DFT results

Q: What does HSE06 hybrid DFT give for KPbCl3 (Pnma)?
A: The calculated energy band gap is 3.6 eV.

Q: What does r2SCAN+rVV10 give for KZr16Ge16Sb8Te8 (010) (Cmmm)?
A: The surface energy is 0.2 J/m^2.

Task: estimate the r2SCAN+rVV10 result for CsAuSn14Te14 (I4/m).
Answer: shear modulus 14 GPa and modulus of elasticity in tension 38 GPa

Q: What does r2SCAN meta-GGA give for Fe2Al (P-3m1)?
A: The formation energy from the elements is -0.2 eV per atom.

Task: estimate the r2SCAN meta-GGA result for Nb2Pb2C (P-3m1).
Answer: net magnetization 0.0 μB/atom

Q: What does an optimally tuned hybrid (PBE-based) give for chalcopyrite copper indium sulfide (I-42d)?
A: The tuned short-range Fock exchange fraction α is 24.7 % and the ⟨r²⟩ − ⟨r⟩² of the Wannier function used for tuning is 3.83 Å².

Q: What does r2SCAN+rVV10 give for Na2Ti4O9 (sodium tetratitanate) (P-3c1)?
A: The formation energy from the elements is -3.0 eV per atom.

Task: estimate the r2SCAN meta-GGA result for a neutral O vacancy in Tl4MnRu3O14 (R-3m) (O-rich).
Answer: E_f 0.7 eV

Task: estimate the r2SCAN+U result for Li2Ni2(SO4)3 (C2/c).
Answer: formation energy from the elements -1.7 eV per atom

Task: estimate the r2SCAN meta-GGA result for La2Ru3Ge5 (Ibam).
Answer: B_0 138 GPa

Q: What does r2SCAN meta-GGA give for Au3Zn (I4/mmm)?
A: The volumetric mass density is 16.34 g/cm³, the signed distance to the hull of all other phases (positive above) is 28 meV per atom, the cohesive energy (E_coh) is 3.06 eV per atom and the total density of states (TDOS) at E_F is 0.28 per eV per atom.

Task: estimate the r2SCAN+rVV10 result for hexagonal close-packed xenon (11-23).
Answer: surface energy 0.1 J/m^2